DFT results

| Compound | Case | Functional | Remark | Vertical charge transition level above the Si0.75Ge0.25 VBM (charge +1 → 0) [eV] | E_relax after vertical transition (+1 → 0) [eV] | ΔQ (+1/0) [amu^½ Å] |
|---|---|---|---|---|---|---|
| Cu on Si's site near the interface of pseudomorphic Si0.75Ge0.25 on Si(001) | Si0.75Ge0.25 side of interface 1, depth 2.0 Å, 4 Si first neighbours | hybrid DFT (HSE06) | one site in one model; one charge is only metastable | 0.04 | 0.10 | 1.7 |